amorphous HfO2 with 6.7 OH per nm², reaction O-[C3H9Si]* + Hf(OtBu)4 → O-Hf(OtBu)3* + [C3H9Si]OtBu (Hf(OtBu)4 = tetrakis(tert-butoxo)hafnium) at a full inhibitor layer of (dimethylamino)trimethylsilane (bound by SiMe3(NMe2) + H* → SiC3H9* + C2H7N; 2.5 per nm²), 1.19 nm² cell, gas at 10 Pa | transition-state theory on r2SCAN+rVV10 (remark: not checked against measurements; crowded by its periodic images; one patch of a glass that a learned potential made; with estimated vibrations) | log10 of the frequency factor for reaction of the adsorbed molecule in s⁻¹ at 250 °C 10.4 | log10 of the forward rate constant from the adsorbed state (s⁻¹) at 250 °C -8.9
bare (111) face of copper, HfCl4 adsorbed on a full inhibitor layer of diethyl disulfide (bound by Et2S2 → 2 C2H5S*; 2.7 per nm²), 1.48 nm² surface unit cell | r2SCAN+rVV10 (remark: not checked against measurements) | molecular adsorption energy (negative if bound) -0.79 eV
bare TiN(100), reaction [C6H6N]* + InCp → C5H5* + [C6H6N]In (InCp = (cyclopentadienyl)indium) at a full inhibitor layer of aniline (bound by aniline → C6H6N* + ½ H2; 4.5 per nm²), 1.78 nm² cell | optB88-vdW//r2SCAN+rVV10 (remark: not checked against measurements; from a constrained structure, not a true saddle; its electronic state is in doubt) | energy barrier with respect to the adsorbed state 4.19 eV
bare (0001) face of ruthenium, bis(ethylcyclopentadienyl)ruthenium adsorbed on a full inhibitor layer of (tert-butyl)(dimethylamino)dimethylsilane (bound by SiMe2(tBu)(NMe2) → SiC8H20N* + ½ H2; 1.9 per nm²), in-plane cell area 1.57 nm², pressure of the gas 10 Pa | transition-state theory on r2SCAN+rVV10 (remark: not checked against measurements; with estimated vibrations) | log10 θ_eq of the intact molecule at 250 °C, neglecting reactions -6.9
bare W(110), reaction [C4H9S]* + Ta(NtBu)(NMe2)3 → NMe2* + [C4H9S]Ta(NtBu)(NMe2)2 (Ta(NtBu)(NMe2)3 = (tert-butylimido)tris(dimethylamido)tantalum) at a full inhibitor layer of butanethiol (bound by BuSH → C4H9S* + ½ H2; 6.1 per nm²), less one molecule per cell,, 1.48 nm² cell, gas at 10 Pa | transition-state theory on rev-vdW-DF2//r2SCAN+rVV10 (remark: not checked against measurements; from a constrained structure, not a true saddle; the reference layer relaxed to a lower form; with estimated vibrations) | log10 of the forward rate constant from the adsorbed state (s⁻¹) at 250 °C -50.2
bare Mo(110), reaction Mo(CO)6 → Mo(CO)6* (between the inhibitors) at a full inhibitor layer of (dimethylamino)trimethylsilane (bound by SiMe3(NMe2) → SiC5H14N* + ½ H2; 2.0 per nm²), 1.54 nm² cell, gas at 10 Pa | transition-state theory on optB88-vdW//r2SCAN+rVV10 (remark: not checked against measurements; from a constrained structure, not a true saddle; its electronic state is in doubt; the inhibitors move aside, over an unknown barrier; the top may be a constrained point on the way into the layer; with estimated vibrations) | log10 of the forward rate constant from the adsorbed state (s⁻¹) at 250 °C 2.9
methylated amorphous SiO2 (a model of SiOCH), with 2.8 Si-CH3 and 1.4 OH per nm², reaction O-H* + Al(iBu)3 → O-Al(iBu)2* + isobutane (Al(iBu)3 = triisobutylaluminium) at a full inhibitor layer of (dimethylamino)trimethylsilane (bound by SiMe3(NMe2) + H* → SiC3H9* + C2H7N; 0.7 per nm²), 1.45 nm² cell, gas at 10 Pa | transition-state theory on ωB97M-V//r2SCAN+rVV10 (remark: not checked against measurements; one patch of a glass that a learned potential made; the slab may have a lower form; with estimated vibrations) | Arrhenius activation energy for reaction from the adsorbed state (250 °C) 1.50 eV | log10 of the forward rate constant from the adsorbed state (s⁻¹) at 250 °C -2.8 | decadic logarithm of the reverse reaction rate constant, k in s⁻¹, at 250 °C -11.8 | log10(k_des/s⁻¹) of the gaseous product at 250 °C 12.7 | log10 of the reaction probability at 250 °C -14.0
amorphous MoO3 with 4.1 OH per nm² (a model of molybdenum's native oxide), reaction Ru(EtCp)2 → C14H17Ru* + H* (by C-H scission; Ru(EtCp)2 = bis(ethylcyclopentadienyl)ruthenium) at a full inhibitor layer of pyridine (bound by pyridine → C5H4N* + H*; 2.0 per nm²), less one molecule per cell,, 1.46 nm² cell | optB88-vdW//r2SCAN+rVV10 (remark: not checked against measurements; an unconfirmed saddle; its electronic state is in doubt; one patch of a glass that a learned potential made) | transition-state energy referenced to the reactants at infinite separation 1.14 eV | energy barrier with respect to the adsorbed state 2.32 eV | shift of the transition-state energy by the inhibitor, inhibited less uninhibited surface, each at its best site 1.27 eV